Computed values

The reaction Si-O + HCl → Si-Cl + H-O of one molecule with one Si-O bond in densified amorphous SiO2 (at one 1.63 Å bond picked as typical, with the attacked Si bonded to 4 O, and the leaving O to 2 Si at an angle of 124° to the bond, in the product) was studied in r2SCAN+rVV10 (remark: the glass is a bond-switching model; the attacked bond doesn't fully break), where its QTAIM charge of the attacked Si center equals 3.20 e, its Bader effective charge of the departing O atom equals -1.53 e, its net Bader charge on the reacting molecule's Cl equals -0.75 e and its net atomic charge of the transferred H from Bader analysis equals 0.67 e. The reaction Si-H + CH3OH → Si-OCH3 + H2 of one molecule with one Si-H bond in hydrogenated amorphous silicon carbide (SiC:H) with 42% H (modelled as Si40C44H60) (at one 1.5 Å bond picked for a low transition state and for a low product, with the attacked Si bonded to 1 H and 3 C, and the leaving H to 1 Si, in the product) was studied in r2SCAN+rVV10 (remark: the glass is a bond-switching model), where its QTAIM charge of the attacked Si center equals 2.88 e and its net Bader charge on the reacting molecule's O equals -1.38 e.